Computed values

1. HfSn₃O₈ [Cmmm], temperature: 300: r2SCAN meta-GGA lattice thermal conductivity along c at 300 K by the Boltzmann equation in r2SCAN 36.69 W/(m K)
2. HgZn₃BeSe₅ [P1]: HSE06 hybrid DFT calculated band gap 2.19 eV